{"compound": "MoOCl3* → MoOCl2* + Cl* on Mo(110) already carrying 10.7 × 10¹⁴ CO/cm²", "system": "1.12 nm² cell", "method": "harmonic transition-state theory on optB88-vdW//rev-vdW-DF2", "remark": "the same calculation in rev-vdW-DF2 missed its lab check on clean surfaces' barriers; the saddle has no imaginary mode on a rigid slab; may be too fast, as any rise to the separated fragments isn't counted", "log10 of the reaction probability per collision from the gas (300 °C, if the layer doesn't block it)": -2.3}
{"compound": "α-cristobalite SiO2(101) with single silanols (one OH per surface Si) at 4.9 per nm²", "system": "reaction O-VO(OiPr)2* → O-VO(OH)(OiPr)* + MeCH=CH2 (alkene elimination; following O-H* + VO(OiPr)3 → O-VO(OiPr)2* + iPrOH; the grafted V is bonded to one O of the surface), 1.63 nm² cell", "method": "r2SCAN+rVV10", "remark": "not checked against measurements", "reaction energy (to the separated products) [eV]": 1.28, "reaction energy (to the separated products, at the best site found) [eV]": 1.03, "reaction energy (to the adsorbed products, before desorption) [eV]": 0.77, "desorption energy of the gaseous product [eV]": 0.51}
{"compound": "a-In2O3", "system": "reaction In-O + CH3OH → In-OCH3 + H-O of one molecule with one In-O bond, at one 2.23 Å bond picked for a low transition state, with the attacked In bonded to 5 O, and the leaving O to 4 In at angles of 95°, 109° and 111° to the bond", "method": "rev-vdW-DF2 on r2SCAN+rVV10 geometries", "remark": "the same calculation in r2SCAN+rVV10 missed its lab check on reaction energies; a learned potential made the glass; other bonds change too; the search is unsure in glasses with a metal; the molecule falls apart with no barrier; includes a lasting rearrangement of the glass", "reaction energy (from the free gas and the empty glass, negative if favourable) [eV]": 2.12}
{"compound": "amorphous SiO2 film with W(110) top and bottom electrodes and 1.8 × 10¹⁴ cm⁻² of extra oxygen", "system": "interstitial O (1.2 Å outside the electrode's outer plane; nearest its centre are O at 0.0 Å, W at 2.0 Å and W at 2.1 Å) in a stack", "method": "PBEsol on r2SCAN geometries", "remark": "atoms' shifts narrowly missed their lab check; one small model of the interface; the stack has a lower, rebuilt form", "initial-state W 4f binding-energy shift caused by the defect (one atom 2.0 Å from the defect's centre) [eV]": 0.13, "initial-state W 4f binding-energy shift caused by the defect (one atom 2.1 Å from the defect's centre, the lower in value of 2 sorts there) [eV]": 0.27, "initial-state W 4f binding-energy shift caused by the defect (one atom 2.1 Å from the defect's centre, the higher in value of 2 sorts there) [eV]": 0.36, "initial-state O 1s binding-energy shift caused by the defect (one atom 2.8 Å from the defect's centre) [eV]": -0.14, "initial-state O 1s binding-energy shift caused by the defect (one atom 2.9 Å from the defect's centre) [eV]": -0.17, "initial-state O 1s binding-energy shift caused by the defect (one atom 3.0 Å from the defect's centre) [eV]": -0.10}